* gas-phase abstraction Ru(acac)3 + OH → Ru(CH3C(O)CHC(CH2)O)(acac)2 + H2O, acac: acetylacetonate: transition-state theory with Eckart tunneling on PW6B95-D3(BJ)//ωB97X-D3(BJ) (remark: not checked against measurements; overstated, as the saddle lies below the reactants) log10 of the rate constant in cm³ molecule⁻¹ s⁻¹ (100 °C, high-pressure limit) -11.5, log10 of the rate constant in cm³ molecule⁻¹ s⁻¹ (200 °C, high-pressure limit) -11.9, log10 of the rate constant in cm³ molecule⁻¹ s⁻¹ (300 °C, high-pressure limit) -12.1, log10 of the rate constant in cm³ molecule⁻¹ s⁻¹ (400 °C, high-pressure limit) -12.3
* gas-phase formation of RuH2(O)F2 and BH2F from RuH(O)F3 and BH3 via ligand exchange: transition-state theory with Eckart tunneling on CCSD(T)//ωB97X-D3(BJ) (remark: not checked against measurements; a species has a lower, rearranged form; overstated, as the saddle lies below the reactants; its basis overbinds saddles with such heavy atoms, so the barrier is probably too low) log10 of the rate constant in cm³ molecule⁻¹ s⁻¹ (100 °C, high-pressure limit) -11.4, log10 of the rate constant in cm³ molecule⁻¹ s⁻¹ (200 °C, high-pressure limit) -11.6, log10 of the rate constant in cm³ molecule⁻¹ s⁻¹ (300 °C, high-pressure limit) -11.8, log10 of the rate constant in cm³ molecule⁻¹ s⁻¹ (400 °C, high-pressure limit) -11.9